Calculations on a pair made of an O vacancy and O-site N in beta-Ga₂O₃ (defect charge -1, O sites with CN = 3 (host O–Ga 1.84–1.94 Å) and CN = 4 (host O–Ga 1.87–2.07 Å)) with r²SCAN (remark: such values missed their lab check) yield an initial-state O 1s core-level binding energy shift relative to pristine bulk for an atom 3.8 Å from the defect center (3rd highest value among 3 inequivalent site types at that distance) of -0.60 eV, an O 1s BE shift vs. defect-free bulk in the initial-state approximation (single atom 3.8 Å from the defect centre, 2nd highest in value of 3 environments at this distance) of -0.53 eV, an initial-state O 1s core-level binding energy shift relative to pristine bulk, averaged over 2 atoms at 3.8 Å from the defect center (highest value among 3 inequivalent site types at that distance) of -0.38 eV, a ΔE_B(O 1s) w.r.t. perfect bulk (initial-state approx., 1 atom, 3.9 Å from defect center) of -0.50 eV, a ΔE_B(O 1s) w.r.t. perfect bulk (initial-state approx., 1 atom, 4.3 Å from defect center) of -0.35 eV and a ΔE_B(O 1s) w.r.t. perfect bulk (initial-state approx., 1 atom, 4.4 Å from defect center) of -0.49 eV.
With r²SCAN, we obtain for a C interstitial defect in alpha-Al₂O₃ (net charge +4 e) (remark: such values missed their lab check; metastable, as the same atoms form a lower defect) an initial-state O 1s core-level binding energy shift relative to pristine bulk for an atom 1.4 Å from the defect center (3rd highest value among 3 inequivalent site types at that distance) of 3.86 eV, an initial-state O 1s BE shift vs. pristine bulk (2-atom average, 1.4 Å from defect center, 2nd highest value of 3 site types there) of 4.17 eV, an initial-state ΔE_B(O 1s), defective minus perfect crystal, for a single atom 1.4 Å from the defect centre (highest signed value of 3 site types there) of 4.24 eV, a ΔE_B(O 1s) w.r.t. perfect bulk (initial-state approx., 1 atom, 2.8 Å from defect center) of 1.64 eV, a ΔE_B(O 1s) w.r.t. perfect bulk (initial-state approx., 1 atom, 3.0 Å from defect center) of 1.35 eV and an initial-state O 1s core-level shift (ΔBE) from the pristine host for one atom in the shell 3.1 Å from the defect center, 4th of the shell's 4 site classes in descending order of value of 1.32 eV.
Calculations on a vacancy of O next to interstitial H in monoclinic HfO2 in P21/c (charge -1, on the O site with 4 Hf at 2.14 to 2.25 Å) with r²SCAN (remark: such values missed their lab check) yield an initial-state O 1s ΔBE referenced to the defect-free host (1 atom, distance to defect center 2.4 Å, algebraic minimum over 2 nonequivalent sites at that distance) of -0.44 eV, an initial-state O 1s core-level shift (CLS, binding-energy scale) from pristine bulk for one atom in the shell 2.4 Å from the defect center, higher in value of the shell's 2 site classes of -0.18 eV, an initial-state O 1s ΔBE referenced to the defect-free host (1 atom, distance to defect center 2.7 Å, algebraic minimum over 2 nonequivalent sites at that distance) of -0.21 eV, an initial-state O 1s core-level shift (CLS, binding-energy scale) from pristine bulk for one atom in the shell 2.7 Å from the defect center, higher in value of the shell's 2 site classes of -0.14 eV, an initial-state chemical shift of the O 1s binding energy with respect to the defect-free host, averaged over 2 atoms located 3.0 Å from the center of the defect of -0.20 eV and an initial-state O 1s ΔBE referenced to the defect-free host (1 atom, distance to defect center 3.1 Å, algebraic minimum over 2 nonequivalent sites at that distance) of -0.30 eV.
With r²SCAN, we obtain for Ga on Sn's site next to interstitial H in rutile SnO2 in P42/mnm (charge 0) (remark: such values missed their lab check) a ΔE_B(O 1s) w.r.t. perfect bulk (initial-state approx., 1 atom, 1.3 Å from defect center) of 1.39 eV, an initial-state chemical shift of the O 1s binding energy with respect to the defect-free host, averaged over 2 atoms located 1.9 Å from the center of the defect of -0.35 eV, an initial-state chemical shift of the O 1s binding energy with respect to the defect-free host, averaged over 2 atoms located 2.5 Å from the center of the defect of -0.30 eV, a ΔE_B(O 1s) w.r.t. perfect bulk (initial-state approx., 1 atom, 2.8 Å from defect center) of 0.08 eV, a ΔE_B(O 1s) w.r.t. perfect bulk (initial-state approx., 1 atom, 2.9 Å from defect center) of -0.24 eV and an initial-state chemical shift of the O 1s binding energy with respect to the defect-free host, averaged over 2 atoms located 3.4 Å from the center of the defect of 0.10 eV.
With r²SCAN, we obtain for O-site F in low quartz (SiO₂) (net charge -1 e) (remark: such values missed their lab check) a ΔE_B(O 1s) w.r.t. perfect bulk (initial-state approx., 1 atom, 3.2 Å from defect center) of -1.02 eV, a ΔE_B(O 1s) w.r.t. perfect bulk (initial-state approx., 1 atom, 3.3 Å from defect center) of -1.08 eV and a ΔE_B(O 1s) w.r.t. perfect bulk (initial-state approx., 1 atom, 3.5 Å from defect center) of -0.85 eV.
Calculations on Y-site Sn in cubic Y₂O₃ in Ia3̄ (q = -1, Y site (6 × O, 2.28 Å)) with r²SCAN (remark: such values missed their lab check) yield an initial-state chemical shift of the O 1s binding energy with respect to the defect-free host, averaged over 3 atoms located 2.4 Å from the center of the defect of -0.17 eV, an initial-state chemical shift of the O 1s binding energy with respect to the defect-free host, averaged over 3 atoms located 2.5 Å from the center of the defect of -0.55 eV and an initial-state chemical shift of the O 1s binding energy with respect to the defect-free host, averaged over 2 atoms located 4.4 Å from the center of the defect of -0.32 eV.
With r²SCAN, we obtain for a pair made of Zr-site Si and O-site C in monoclinic ZrO₂ (O site (4 × Zr, 2.15–2.27 Å), q = -2) (remark: such values missed their lab check) a ΔE_B(O 1s) w.r.t. perfect bulk (initial-state approx., 1 atom, 2.0 Å from defect center) of -0.17 eV, a ΔE_B(O 1s) w.r.t. perfect bulk (initial-state approx., 1 atom, 2.2 Å from defect center) of 0.02 eV, a ΔE_B(O 1s) w.r.t. perfect bulk (initial-state approx., 1 atom, 2.5 Å from defect center) of 0.05 eV, a ΔE_B(O 1s) w.r.t. perfect bulk (initial-state approx., 1 atom, 2.7 Å from defect center) of -0.93 eV, a ΔE_B(O 1s) w.r.t. perfect bulk (initial-state approx., 1 atom, 2.8 Å from defect center) of -0.94 eV and an initial-state O 1s ΔBE referenced to the defect-free host (1 atom, distance to defect center 3.2 Å, algebraic minimum over 2 nonequivalent sites at that distance) of -0.91 eV.
With r²SCAN, we obtain for O-site P in Ga1 In1 O4 Zn1 in P2/m (q = +1 defect on the O lattice site having 2 Ga at d = 1.90 Å and 2 Zn at d = 1.99–2.34 Å, Ga/Zn row-ordered model) (remark: such values missed their lab check) a ΔE_B(O 1s) w.r.t. perfect bulk (initial-state approx., 1 atom, 1.7 Å from defect center) of 1.27 eV, an initial-state chemical shift of the O 1s binding energy with respect to the defect-free host, averaged over 2 atoms located 2.9 Å from the center of the defect of 0.03 eV, an initial-state O 1s ΔBE referenced to the defect-free host (1 atom, distance to defect center 3.2 Å, algebraic minimum over 2 nonequivalent sites at that distance) of 0.04 eV, an initial-state O 1s core-level binding energy shift relative to the pristine crystal, averaged over 2 atoms at 3.2 Å from the defect center (higher value of 2 inequivalent site types at that distance) of 0.28 eV, an initial-state O 1s ΔBE referenced to the defect-free host (1 atom, distance to defect center 3.3 Å, algebraic minimum over 2 nonequivalent sites at that distance) of 0.29 eV and an initial-state O 1s core-level shift (CLS, binding-energy scale) from pristine bulk for one atom in the shell 3.3 Å from the defect center, higher in value of the shell's 2 site classes of 0.77 eV.
With r²SCAN, we obtain for a pair made of a H interstitial defect and O-site C in bixbyite In₂O₃ in Ia3̄ (net charge +1 e) (remark: such values missed their lab check) an initial-state O 1s ΔBE referenced to the defect-free host (1 atom, distance to defect center 3.4 Å, algebraic minimum over 2 nonequivalent sites at that distance) of 0.08 eV, an initial-state O 1s core-level shift (CLS, binding-energy scale) from pristine bulk for one atom in the shell 3.4 Å from the defect center, higher in value of the shell's 2 site classes of 0.49 eV, a ΔE_B(O 1s) w.r.t. perfect bulk (initial-state approx., 1 atom, 4.0 Å from defect center) of 0.77 eV and a ΔE_B(O 1s) w.r.t. perfect bulk (initial-state approx., 1 atom, 4.8 Å from defect center) of 0.54 eV.
With r²SCAN, we obtain for a pair made of a H interstitial defect and Hf-site Al in Hf1 O4 Zr1 in Pc (polar orthorhombic phase, alternating Hf/Zr (001) layers, charge state -2) (remark: such values missed their lab check) a ΔE_B(O 1s) w.r.t. perfect bulk (initial-state approx., 1 atom, 1.4 Å from defect center) of -0.44 eV, a ΔE_B(O 1s) w.r.t. perfect bulk (initial-state approx., 1 atom, 1.6 Å from defect center) of -0.28 eV, a ΔE_B(O 1s) w.r.t. perfect bulk (initial-state approx., 1 atom, 2.3 Å from defect center) of -0.78 eV, a ΔE_B(O 1s) w.r.t. perfect bulk (initial-state approx., 1 atom, 2.4 Å from defect center) of -0.12 eV, a ΔE_B(O 1s) w.r.t. perfect bulk (initial-state approx., 1 atom, 2.6 Å from defect center) of -0.43 eV and a ΔE_B(O 1s) w.r.t. perfect bulk (initial-state approx., 1 atom, 3.0 Å from defect center) of -0.19 eV.
Calculations on a N vacancy in N2 O1 Si2 in Cmc2₁ (net charge +1 e) with r²SCAN (remark: such values missed their lab check) yield an initial-state O 1s ΔBE referenced to the defect-free host (1 atom, distance to defect center 2.6 Å, algebraic minimum over 2 nonequivalent sites at that distance) of 0.96 eV, an initial-state O 1s core-level binding energy shift relative to the pristine crystal, averaged over 2 atoms at 2.6 Å from the defect center (higher value of 2 inequivalent site types at that distance) of 1.12 eV, a ΔE_B(N 1s) w.r.t. perfect bulk (initial-state approx., 1 atom, 2.7 Å from defect center) of 1.06 eV, an initial-state chemical shift of the nitrogen 1s binding energy with respect to the defect-free host, averaged over 2 atoms 2.8 Å from the defect centre (3rd of 3 environments at that distance in descending order of value) of 0.89 eV, a N 1s BE shift vs. defect-free bulk in the initial-state approximation (single atom 2.8 Å from the defect centre, 2nd highest in value of 3 environments at this distance) of 0.93 eV and an initial-state N 1s core-level binding energy shift relative to pristine bulk, averaged over 2 atoms at 2.8 Å from the defect center (highest value among 3 inequivalent site types at that distance) of 1.04 eV.
With r²SCAN, we obtain for a pair made of an O vacancy and Ge-site Si in tetragonal GeO₂ (net charge 0 e) (remark: such values missed their lab check) an initial-state chemical shift of the O 1s binding energy with respect to the defect-free host, averaged over 4 atoms located 1.9 Å from the center of the defect of 0.25 eV, an initial-state chemical shift of the Ge 2p binding energy with respect to the defect-free host, averaged over 2 atoms located 2.6 Å from the center of the defect of -0.30 eV, a ΔE_B(O 1s) w.r.t. perfect bulk (initial-state approx., 1 atom, 2.8 Å from defect center) of 0.41 eV, a ΔE_B(Ge 2p) w.r.t. perfect bulk (initial-state approx., 1 atom, 2.9 Å from defect center) of 0.16 eV, an initial-state chemical shift of the O 1s binding energy with respect to the defect-free host, averaged over 2 atoms located 3.0 Å from the center of the defect of 0.00 eV and an initial-state chemical shift of the O 1s binding energy with respect to the defect-free host, averaged over 4 atoms located 3.3 Å from the center of the defect of -0.05 eV.
With r²SCAN, we obtain for O-site N in anatase TiO₂ (net charge -1 e) (remark: such values missed their lab check) an initial-state chemical shift of the O 1s binding energy with respect to the defect-free host, averaged over 2 atoms located 2.5 Å from the center of the defect of -0.12 eV, an initial-state chemical shift of the O 1s binding energy with respect to the defect-free host, averaged over 4 atoms located 2.8 Å from the center of the defect of -0.08 eV, an initial-state chemical shift of the O 1s binding energy with respect to the defect-free host, averaged over 4 atoms located 3.1 Å from the center of the defect of -0.11 eV, an initial-state chemical shift of the O 1s binding energy with respect to the defect-free host, averaged over 2 atoms located 3.7 Å from the center of the defect of -0.05 eV, an initial-state chemical shift of the O 1s binding energy with respect to the defect-free host, averaged over 2 atoms located 3.8 Å from the center of the defect of -0.19 eV and a ΔE_B(O 1s) w.r.t. perfect bulk (initial-state approx., 1 atom, 4.0 Å from defect center) of -0.19 eV.
Calculations on a pair made of a Zn vacancy and Zn-site In in wurtzite ZnO in P6₃mc (net charge -1 e) with r²SCAN (remark: such values missed their lab check) yield a ΔE_B(O 1s) w.r.t. perfect bulk (initial-state approx., 1 atom, 1.5 Å from defect center) of -0.94 eV, a ΔE_B(O 1s) w.r.t. perfect bulk (initial-state approx., 1 atom, 1.9 Å from defect center) of -1.00 eV, an initial-state chemical shift of the O 1s binding energy with respect to the defect-free host, averaged over 2 atoms located 2.8 Å from the center of the defect of 0.01 eV, an initial-state chemical shift of the O 1s binding energy with respect to the defect-free host, averaged over 2 atoms located 3.2 Å from the center of the defect of -1.57 eV and a ΔE_B(O 1s) w.r.t. perfect bulk (initial-state approx., 1 atom, 3.5 Å from defect center) of -0.17 eV.